Q: What does PBEsol give for antifluorite Na2O?
A: The electron effective mass is 0.32 electron masses.

Task: estimate the PBEsol result for indium gallium phosphide (In3GaP4) in P-4m2.
Answer: elastic constant C13 54.84 GPa, elastic constant C33 103.3 GPa, elastic constant C44 46.87 GPa, Poisson's ratio (Hill average) 0.283, Vickers hardness (empirical estimate) 5.409 GPa and longitudinal speed of sound in a polycrystal 5.039 km/s

Q: What does r²SCAN give for TiMo2 intermetallic in I4/mmm?
A: The elastic Debye temperature is 436.4 K.

Q: What does PBE give for fcc Pd (+2.4% [001] uniaxial strain, lateral dimensions fixed)?
A: The calculated band gap is 0.0 eV.
In experiments on unstrained Pd (Fm-3m), the band gap is 0 eV (a metal, no gap).